DFT results

crystal	case	method	remark	binding energy (positive if bound) relative to interstitial H 5.3 Å into the SnO (Fermi level at the VBM of SnO) [eV]	binding energy (positive if bound) relative to interstitial H 5.3 Å into the SnO (Fermi level at mid-gap of SnO) [eV]	binding energy (positive if bound) relative to interstitial H 5.3 Å into the SnO (Fermi level at the CBM of SnO) [eV]
regular Sn-Al bond with added H near the interface of amorphous Al2O3 on SnO(001)	0.7 Å into the SnO from interface 1	HSE06+D3(BJ)	one site in one model; the passivant doesn't stay bonded at the defect; the defect moves or rebonds away from this site; not checked against measurements	0.74	0.74	0.74